DFT results

- monoclinic ScHf9N12(310) slab (space group P2/m), slab: large: RPBE E_ads(H) from RPBE -0.15 eV, E_ads(S) from RPBE -1.01 eV, RPBE adsorption energy difference E_ads(H) − E_ads(S) 0.86 eV